We ran r2SCAN meta-GGA on Al$_{4}$AuCoY$_{2}$ (space group #38) and found that its Fermi-level density of states is 0.40 per eV per atom.
When CPSc$_{4}$Se$_{2}$ (space group #10) is calculated with r2SCAN meta-GGA, the Fermi-level density of states is 0.27 per eV per atom.
When La2YCBi (space group P4/mmm) is calculated with r²SCAN+rVV10, the Fermi-level density of states is 0.65 per eV per atom.
When AlRh$_{3}$Ti$_{2}$ (space group #164) is calculated with r2SCAN meta-GGA, the Fermi-level density of states is 0.79 per eV per atom.